SrCaGe in Pnma, orthorhombic was studied in G0W0 with spin-orbit coupling, where its computed E$_{gap}$ equals 1.01 eV.